(101) surface of α-cristobalite SiO$_{2}$ at a coverage of 4.9 NH$_{2}$ nm⁻², reaction N-H* + BCl3 → N-BCl2* + HCl (first ligand exchange), cell area 1.63 nm² by RPBE//r2SCAN+rVV10 (remark: r2SCAN+rVV10 missed its lab check on barriers; the surface is metastable, as it has a lower form) => ΔE‡ relative to the adsorbed reactants 0.61 eV, energy of the activated complex with the isolated reactants taken as zero -0.09 eV, reverse activation energy relative to the adsorbed products 0.28 eV, overall kinetic barrier (largest E$_{later}$ − E$_{earlier}$ over all pairs of states, counting desorption) 0.61 eV